DFT results

Cu-Al compound CuAl$_{2}$ in No. 140, point defect La$_{\mathrm{Cu}}$, rich limits set by the pure elements or spontaneous vacancies, ignoring other compounds / r2SCAN (remark: not checked against measurements; the whole cell distorts, so it may depend on the cell's size) / heat of solution of bulk lanthanum at the Cu-rich limit 3.36 eV / heat of solution of bulk lanthanum at the Al-rich limit 2.88 eV
Ni-Au-Sn compound Ni$_{2}$AuSn$_{4}$ in No. 166 / r²SCAN + SOC (remark: not checked against measurements) / total Fermi surface area, summed over both spins 23.2 Å⁻² / v$_{F}$ (Fermi-surface average) 8.76 ×10⁵ m/s / g(E$_{F}$), electronic density of states per atom at the Fermi level 0.361 states/(eV atom)